Computed values

NaTlSe2S (Cm) by WC -> E_form -0.39 eV/atom
SnSi5 (P3m1) by MACE-MPA-0 (machine-learned potential) -> E_form 0.10 eV/atom
ZrV2Al2 (P4/mbm) by r²SCAN -> E_form -0.17 eV/atom
MoIr2CuAl4 (P4mm) by vdW-DF-C09 (remark: doubtful: it includes the strain energy of another functional's geometry) -> E_form -0.48 eV/atom